barium nickel fluoride Ba$_{2}$NiF$_{6}$ in P$\bar{3}$m1, #164 | PET-OMat-S (machine-learned potential) | elastic stiffness coefficient c$_{44}$ 29.56 GPa | Poisson's ratio ν$_{H}$ in the Hill approximation 0.307 | longitudinal sound velocity v$_{l}$ (polycrystalline) 4.485 km s⁻¹ | isotropic aggregate V$_{S}$ 2.366 km s⁻¹ | θ$_{D}$ from elastic constants 319.5 K
Ti-Nb-Ru compound TiNb$_{2}$Ru$_{3}$ in P4/mmm, #123, (110) face, 8.6 Å film | HISS | calculated band gap E$_{g}$ 0.00 eV